Computed values

Task: estimate the r²SCAN result for orthorhombic ScZrN (Imma).
Answer: net magnetic moment 0.00 μB/atom

Q: What does r²SCAN give for monoclinic Fe2W2O9 (P21/m)?
A: The net magnetic moment is 0.00 μB/atom.

Task: estimate the r²SCAN result for rhombohedral ordered Zr0.5Ti0.5Mn2 (R3m).
Answer: net magnetic moment 0.66 μB/atom

Q: What does r²SCAN give for orthorhombic FeGaGe (Fddd)?
A: The net magnetic moment is 0.65 μB/atom.

Q: What does r²SCAN+rVV10 give for orthorhombic Cu3VS3 (Imm2)?
A: The net magnetic moment is 0.29 μB/atom.

Q: What does r²SCAN give for trigonal Sc3Rh4Zn5 (P-3m1)?
A: The net magnetic moment is 0.00 μB/atom.

Q: What does r²SCAN give for SrYGaTe4 (P-1)?
A: The net magnetic moment is 0.00 μB/atom.

Task: estimate the r²SCAN result for RbAgF4 (I4/mcm).
Answer: net magnetic moment 0.00 μB/atom